We ran PBEsol on AsNb₂P (Imm2) and found that its DOS near EF (about ±0.2 eV) is 0.168 states/eV per atom.
When a tin substitutional on arsenic (Sn_As) in cubic AsB (on 1 of 27 sublattice sites) is calculated with r2SCAN (remark: doubtful), the total spin magnetic moment of the cell is 0.424 Bohr magnetons and the max. atomic spin moment ms is 0.042 Bohr magnetons.
We ran PBE on As₄Cu₃NiSr₂ (C222) and found that its ΔEf is -0.55 eV/atom.
We ran PET-OMat-S (machine-learned potential) on neutral antisite sulfur on the cadmium sublattice (S_Cd) in CdHgSTe (P3m1) (36-site supercell, all Δμ = 0 relative to the elemental phases) and found that its E_form is 2.18 eV.
When O substituting for N in LiCNS (P63mc) (12.5% O) is calculated with PBEsol, the total spin magnetic moment of the cell is 1 Bohr magnetons and the max. atomic spin moment ms is 0.161 Bohr magnetons.
When a lead substitutional on bismuth (Pb_Bi) in a sheet of Bi₂GeTe₄ (+1% in-plane biaxial strain, 1 in 8 substituted) is calculated with PBEsol (remark: doubtful: the moment doesn't fit the electron count, so bands are partly filled on this k-mesh), the total spin magnetic moment of the cell is 0.634 Bohr magnetons and the max. atomic spin moment ms is 0.045 Bohr magnetons.
When MoS₄Ta (Pm) is calculated with r2SCAN+rVV10 (remark: doubtful), the DOS near EF (about ±0.4 eV) is 0.392 states/eV per atom.
When a 4H-CSi(10-10) slab (H-terminated 5.4 Å slab) is calculated with HSE06@PBE, the valence band maximum below the vacuum level is 5.73 eV.
We ran LDA on a HfO₄Si(010) slab (Cmmm) (6.5 Å thin film) and found that its calculated smallest direct gap is 2.008 eV.
We ran PBE on Na3HF2 (C2/m) and found that its atomic volume is 13.3 Å³/atom.
When La4Sn2Pb (I-42d) is calculated with MACE-MPA-0 (machine-learned potential), the ΔEf is -0.74 eV/atom.
We ran LDA on a phosphorus substitutional on sulfur (P_S) in Mo₂STe₃ (P3m1) (on 1 of 4 sublattice sites) and found that its substitutional energy is 1.41 eV.